## Mn2C (space group I4/mcm, No. 140)
r²SCAN results
lowest zone-center optical phonon frequency (negative if imaginary): 123.9 cm^-1

## Ta2W5 (space group I4/mmm, No. 139)
HSE06 results
lowest zone-center optical phonon frequency (negative if imaginary): 73.26 cm^-1

## YCo2SiP (space group I4mm, No. 107)
PBEsol results
lowest zone-center optical phonon frequency (negative if imaginary): 177.9 cm^-1

## monoclinic AgCNS, at a pressure of 4 GPa
r²SCAN results
lowest zone-center optical phonon frequency (negative if imaginary): 30.55 cm^-1
mean clamped-ion dielectric constant: 5.014
long-wavelength refractive index n_∞ averaged over polarisation directions: 2.239

## LaYCo (space group Immm, No. 71), at a pressure of 6 GPa
PET-OMat-S (machine-learned potential) results
lowest zone-center optical phonon frequency (negative if imaginary): 22.65 cm^-1

## Sc2Cd (space group Cmcm, No. 63), lattice fixed to that of Sc2Zn
HSE06 results
lowest zone-center optical phonon frequency (negative if imaginary): 39.48 cm^-1

## Fe7Al2 (space group P-3m1)
EAM (force field) results
lowest zone-center optical phonon frequency (negative if imaginary): 125.3 cm^-1

## TiNbCN (space group P4/mmm)
BEEF-vdW results
lowest zone-center optical phonon frequency (negative if imaginary): 224.1 cm^-1

## Sr2Mg3O5 (space group Immm, No. 71)
HISS results
lowest zone-center optical phonon frequency (negative if imaginary): -92.06 cm^-1

## BaTiS3 (barium titanium sulfide) (space group C2/m, No. 12)
PBEsol results
lowest zone-center optical phonon frequency (negative if imaginary): -105.6 cm^-1

## Ir2AgZn3 (space group Cmmm)
r²SCAN results
lowest zone-center optical phonon frequency (negative if imaginary): 56.17 cm^-1

## In3AlP4 (space group R3m, No. 160)
HSE06 results
lowest zone-center optical phonon frequency (negative if imaginary): 48.51 cm^-1